r²SCAN predicts that tetragonal Zr5Ru4Ir (space group P4/mmm, no. 123) (remark: metallic, and in good metals electrons carry most of the heat) has a bulk over shear modulus of 2.45, a longitudinal sound speed of 5.48 km/s, a transverse sound speed of 2.82 km/s, a mean sound speed of 3.15 km/s, a Debye temperature of 362 K and a minimum lattice thermal conductivity of 0.92 W/(m K).